At the r2SCAN level, monoclinic La₂C₂As₄ClF [Pm] shows a volume of 25 Å³/atom.
According to HSE06, K2NiPbO4 [P2/m] has a volume of 14 Å³/atom.
According to PBEsol, rhombohedral Li₄CuBr₅ [R3m] has a volume of 24 Å³/atom.
According to PBEsol, orthorhombic Ag₃AlS₄ [Amm2] has a volume of 21 Å³/atom.